First-principles data

* reaction Ni(iPr-amd)2* → Ni(CH3CH(CH3)NC(CH2)NCH(CH3)CH3)(iPr-amd)* + H* on Ni/Si-terminated NiSi(111) precovered with 2.6 H per nm², 1.54 nm² cell, iPr-amd: N,N'-diisopropylacetamidinate: rev-vdW-DF2 (remark: this method missed its lab check on clean surfaces' barriers; the layer rearranges into a higher form than its reference, and a lower one may exist) Ea,app (from the gas-phase reactant) -1.85 eV
* phosphosilicate glass (PSG) with P:Si = 1:8 (Si32P4O74 model), reaction P-O + H2 → P-H + H-O of one molecule with one P-O bond, at one 1.58 Å bond picked for a low product, with the attacked P bonded to 4 O, and the leaving O to 1 P and 1 Si at an angle of 147° to the bond, with the molecule beside it, before it reacts: r²SCAN+rVV10 (remark: the glass is a bond-switching model) Bader charge on P at the site of attack 3.76 e, Bader charge q(O) of the leaving atom -1.60 e, Bader charge of the molecule-derived attacking H -0.02 e, AIM charge on the hydrogen atom being transferred 0.03 e
* gaseous AlCl(OEt)⁻, singlet, anion of: chloro(ethoxo)aluminium: ωB97X-D3(BJ) zero-point energy EZP 1.940 eV
* amorphous In-Ga-O with In:Ga = 2:1, Ga atom (neighbours O at 1.95, 1.96, 1.97, 2.01 and 2.05 Å; H at 1.81 Å; nearest metal In at 3.12 Å; 1.81 Å from the defect) at interstitial H (charge -1; as H on metal; nearest metals Ga at 1.8 Å, In at 1.8 Å, In at 2.9 Å, Ga at 3.0 Å and Ga at 3.3 Å): r²SCAN ΔSCF (remark: not checked against measurements; a learned potential made the glass; usually not the lowest form at this charge; without the cell's charged background, about 0.2 eV higher per unit of positive charge) EB(Ga 2p) − ⟨EB(Ga 2p, defect-free film)⟩ -0.58 eV